DFT results

Task: estimate the r2SCAN result for the Ni-Be compound NiBe₃ (space group Fm3̄m).
Answer: total magnetic moment per atom 0.0 μB per atom

Q: What does HSE06 give for K₂Na₂Tc₂O₁₁P₂ (space group R32)?
A: The total magnetic moment per atom is 0.0 μB per atom.

Q: What does r2SCAN give for rock-salt TiN?
A: The total magnetic moment per atom is 0.0 μB per atom.

Task: estimate the r2SCAN result for Sc6Si (space group Cmcm).
Answer: total magnetic moment per atom 0.0 μB per atom

Q: What does r2SCAN give for the strontium iridium oxide Sr₃IrO₅ (space group C2/c)?
A: The total magnetic moment per atom is 0.0 μB per atom.

Task: estimate the r2SCAN result for the strontium hafnium titanium oxide Sr₄HfTiO₈ (space group Cmmm).
Answer: total magnetic moment per atom 0.0 μB per atom

Task: estimate the HSE06 result for the yttrium copper oxide YCu₂O₄ (space group C2/c).
Answer: total magnetic moment per atom 0.0 μB per atom

Task: estimate the r2SCAN result for the Cs-Ag-Au compound Cs₂AgAu (space group I4₁/amd).
Answer: total magnetic moment per atom 0.0 μB per atom

Q: What does r2SCAN+rVV10 give for the platinum tin oxide PtSnO (space group P2₁)?
A: The total magnetic moment per atom is 0.0 μB per atom.

Task: estimate the r2SCAN+rVV10 result for the iron palladium sulfide Fe₂PdS₄ (space group Fd3̄m).
Answer: total magnetic moment per atom 0.0 μB per atom

Task: estimate the r2SCAN result for Al₃C₂N (space group R3̄m).
Answer: total magnetic moment per atom 0.0 μB per atom

Task: estimate the r2SCAN result for D03 NiFe₃.
Answer: total magnetic moment per atom 2.3 μB per atom

Q: What does r2SCAN give for NbMnAuSnSi (space group P21/m)?
A: The total magnetic moment per atom is 0.0 μB per atom.

Task: estimate the r2SCAN result for the W-Sn compound W₃Sn₂ (space group P2₁/m).
Answer: total magnetic moment per atom 0.0 μB per atom

Task: estimate the r2SCAN result for the Ni-Rh compound Ni₃Rh₅ (space group P6̄m2).
Answer: total magnetic moment per atom 0.8 μB per atom

Q: What does r2SCAN give for diopside-type MgCaGe₂O₆?
A: The total magnetic moment per atom is 0.0 μB per atom.

Q: What does r2SCAN+U give for the zinc cobalt manganese oxide Zn₂CoMnO₄ (space group Pm)?
A: The total magnetic moment per atom is 0.0 μB per atom.

Task: estimate the r2SCAN result for the Co-Ni compound Co₄Ni (space group I4/m).
Answer: total magnetic moment per atom 1.6 μB per atom

Task: estimate the r2SCAN result for Cs2Co2O5 (space group Cmcm).
Answer: total magnetic moment per atom 0.0 μB per atom

Task: estimate the r2SCAN result for the calcium lanthanum germanide Ca₂La₃Ge₅ (space group Cmcm).
Answer: total magnetic moment per atom 0.0 μB per atom

Q: What does r2SCAN+U give for AlVO₅B (space group P1̄) (remark: the magnetic order is undecided)?
A: The total magnetic moment per atom is 0.1 μB per atom.

Q: What does r2SCAN give for the zinc scandium oxide Zn₂Sc₂O₅ (space group P2₁/c)?
A: The total magnetic moment per atom is 0.0 μB per atom.

Q: What does r2SCAN give for AlFeMgSbTe₃ (space group Pc)?
A: The total magnetic moment per atom is 0.0 μB per atom.

Task: estimate the r2SCAN result for the sodium hafnium sulfide Na₂HfS₃ (space group C2/m).
Answer: total magnetic moment per atom 0.0 μB per atom

Task: estimate the r2SCAN result for the aluminum germanide Al₆Ge (space group Fm3̄m).
Answer: total magnetic moment per atom 0.0 μB per atom

Task: estimate the r2SCAN+U+rVV10 result for the bismuth nickel aluminum oxide BiNi₂AlO₆ (space group P1̄).
Answer: total magnetic moment per atom 0.0 μB per atom

Task: estimate the r2SCAN+U result for the magnesium mercury nickel oxide Mg₂HgNi₃O₆ (space group R3̄m).
Answer: total magnetic moment per atom 0.0 μB per atom

Task: estimate the HSE06+D3 result for MnRuO₇S (space group P1̄).
Answer: total magnetic moment per atom 0.0 μB per atom

Q: What does r2SCAN give for K5HfO3N (space group P21/c)?
A: The total magnetic moment per atom is 0.0 μB per atom.

Q: What does r2SCAN give for the La-Ni compound La₂Ni₁₇ (space group R3̄m)?
A: The total magnetic moment per atom is 0.5 μB per atom.

Q: What does r2SCAN+rVV10 give for 1T-Sc2CCl2 (space group P-3m1)?
A: The total magnetic moment per atom is 0.0 μB per atom.

Q: What does r2SCAN give for the strontium gallium oxide SrGaO (space group R3̄m)?
A: The total magnetic moment per atom is 0.0 μB per atom.